Simulation summary

Task: estimate the BEEF-vdW on rev-vdW-DF2 geometries result for an ordered monolayer of the alcohol C10H5F17O (R-OH → RO* + H*, R = 1H,1H,2H,2H-perfluorodecyl, H* on a surface anion) on bare monoclinic HfO2(001) substrate (molecular coverage 3.79 nm⁻², 1 per periodic cell) (remark: this kind of calculation missed its lab check; such changes were mostly too negative; the surface may rebuild to a lower form).
Answer: coating-induced vacuum level shift without band bending 0.60 eV

Q: What does HSE06 + a hydrogenic model with r²SCAN's band mass give for La on Mg's site in MgZnO2 (Pmc21) (an ordered alloy) (remark: less sure for a partly filled d or f shell; the host's gap may be too narrow; this method missed its lab check)?
A: The (+/0) CTL above the VBM is 3.78 eV and the (+/0) CTL below the CBM is 0.08 eV.